[HSE12] Cd₅Zn₂S₄Se₃ in R3m, #160, Va_Se× center (site 1 of 3), 42 atoms/cell: calculated width of the largest electronic gap close to EF = 1.732 eV, calculated HOMO-LUMO energy gap ΔEHL = 1.732 eV